Calculated properties

[HSE06] h-BN, C_B–Si_B pair, at the measured lattice, charge +1, spin 1/2, about C1 symmetry, nucleus: N with 2 B at 1.41 to 1.44 Å and 1 Si at 1.68 Å, 1.68 Å from the atom with the most spin: isotropic ¹⁴N hfcc = 16.6 MHz, nitrogen-14 anisotropic hyperfine parameter (A∥ − a)/2 = 3.64 MHz, ¹⁴N nuclear quadrupole coupling constant = -1.36 MHz, asymmetry of the EFG tensor = 0.11, atomic spin population (Voronoi partitioning) = 0.066 electrons, site-projected net spin of s character (PAW sphere) = 0.006 electrons
[DD-PBE0 on HSE06 geometries] wurtzite GaN in P63mc, Pt on Ga's site, charge -1, spin 1, about C3v symmetry, nucleus: N with 3 Ga at 1.90 Å and 1 Pt at 2.09 Å, 2.09 Å from the atom with the most spin: isotropic ¹⁴N hfcc = -0.18 MHz, nitrogen-14 anisotropic hyperfine parameter (A∥ − a)/2 = -1.61 MHz, ¹⁴N nuclear quadrupole coupling constant = -0.49 MHz, atomic spin population (Voronoi partitioning) = 0.076 electrons
[PBEsol on HSE06 geometries] sinoite (Si2N2O), Sc_Si defect, charge +1, spin 1, about C1 symmetry, nucleus: N with 2 Si at 1.75 to 1.76 Å and 1 Sc at 2.17 Å, with the most spin: isotropic ¹⁴N hfcc = 6.66 MHz, nitrogen-14 anisotropic hyperfine parameter (A∥ − a)/2 = 12.3 MHz, ¹⁴N nuclear quadrupole coupling constant = 2.81 MHz, atomic spin population (Voronoi partitioning) = 0.555 electrons
[r2SCAN on HSE06 geometries] wurtzite AlN in P63mc, Ge on Al's site next to Sc on Al's site, charge 0, spin 1/2, about C1 symmetry, nucleus: N with 3 Al at 1.88 to 1.91 Å and 1 Ge at 1.93 Å, 1.93 Å from the atom with the most spin (remark: this charge is never the stable one; in a test radical the isotropic part was over 25% off the all-electron value): isotropic ¹⁴N hfcc = 47.3 MHz, nitrogen-14 anisotropic hyperfine parameter (A∥ − a)/2 = 3.67 MHz